Calculated properties

HSE06 ΔSCF on r2SCAN+rVV10 geometries gives a C atom (bonded to 3 H and C; one of 8 alike) of intact adsorbed Ti(OiPr)4 on β-Si3N4(0001) slab terminated by 6.0 NH2 and 6.0 NH per square nanometer of surface (coverage 0.67 per nm²) (remark: its lab check passed, but had no case like this) a C 1s core-level binding energy (CLBE, from the surface's pre-adsorption vacuum level, aligned to one measured peak) of 289.02 eV.